We ran r²SCAN on YCuC (space group P42/mmc) (no spin) and found that its ΔHf is -0.3 eV atom⁻¹.
We ran r2SCAN+rVV10 on tetragonal Sr5Ir4As4Br2F4 (space group P4/nmm, tetragonal) and found that its ΔHf is -2.1 eV atom⁻¹.
We ran r²SCAN on Ga12O17 (space group C2/m) and found that its ΔHf is -2.0 eV atom⁻¹.
We ran r²SCAN on tetragonal WAl3 (space group I4/mmm, tetragonal) and found that its ΔHf is -0.1 eV atom⁻¹.